| formula | symmetry | system | theory | result |
|---|---|---|---|---|
| Na2AgAuTe2 | P-6m2 | - | DFT (LDA) | atomic volume 24 A^3/atom |
| monoclinic GeSi3C3Sn | Cm, No. 8 | -0.5% biaxial strain parallel to (010) | HSE12s | theoretical lowest direct bandgap 0.630 eV |
| B19 WIr | - | +1.5% biaxial strain in (100), no Poisson relaxation | DFT (r2SCAN) | density of states within about 0.2 eV of the Fermi energy 0.623 states/eV per atom; mean magnitude of the group velocity on the Fermi surface 5.712 10⁵ m/s; strain energy 16.70 meV/atom; average in-plane stress (σ_xx + σ_yy)/2 (tensile > 0) 11.51 GPa |
| 1T-TiTe2 | P-3m1, No. 164 | in the TaTe2 lattice | DFT (LDA) | density of states within about 0.2 eV of the Fermi energy 0.512 states/eV per atom; mean magnitude of the group velocity on the Fermi surface 4.685 10⁵ m/s |